At the r²SCAN level, TaNb₂Ru₃ (Pmma, #51) shows a rigidity modulus of 91 GPa and a Young's modulus of 243 GPa.
At the r²SCAN level, Zr₄CoNi (I422, #97) shows a rigidity modulus of 24 GPa and a Young's modulus of 68 GPa.
According to r2SCAN+rVV10, In₂BiSe (R3̄m, #166) has a rigidity modulus of 19 GPa and a Young's modulus of 52 GPa.
At the r²SCAN level, CoIr₂ (Immm, #71) shows a rigidity modulus of 169 GPa and a Young's modulus of 427 GPa.
According to r²SCAN, MnCo₂ (P3̄m1, #164) has a rigidity modulus of 84 GPa and a Young's modulus of 214 GPa.
At the r²SCAN level, Zr₃Rh (I4̄2m, #121) shows a rigidity modulus of 18 GPa and a Young's modulus of 50 GPa.
According to r²SCAN, ZnNi₂O₃(O₂) (C2/m, #12) has a rigidity modulus of 31 GPa and a Young's modulus of 84 GPa.
At the r2SCAN+rVV10 level, YFe₄Ge₂ (Pnnm, #58) shows a rigidity modulus of 68 GPa and a Young's modulus of 172 GPa.
At the r2SCAN+rVV10 level, Nb₂PtTe₆ (C2/m, #12) shows a rigidity modulus of 22 GPa and a Young's modulus of 56 GPa.
According to r2SCAN+rVV10, PrRhI (P3̄m1, #164) has a rigidity modulus of 16 GPa and a Young's modulus of 42 GPa.
At the r²SCAN level, Ba3Ti3O8 (C2/m) shows a rigidity modulus of 89 GPa and a Young's modulus of 222 GPa.
At the r²SCAN level, ZnSnAsP (Cc, #9) shows a rigidity modulus of 40 GPa and a Young's modulus of 99 GPa.
At the r²SCAN level, pyrargyrite (Ag₃SbS₃) shows a rigidity modulus of 7 GPa and a Young's modulus of 19 GPa.
At the r²SCAN level, SrCu₂Ga₃ (Cmcm, #63) shows a rigidity modulus of 50 GPa and a Young's modulus of 123 GPa.
According to r2SCAN+rVV10, RbNaPdSb₂ (Cmcm, #63) has a rigidity modulus of 15 GPa and a Young's modulus of 39 GPa.
According to GGA-PBEsol, ZrVGe (I4/mmm) has a rigidity modulus of 78 GPa and a Young's modulus of 200 GPa.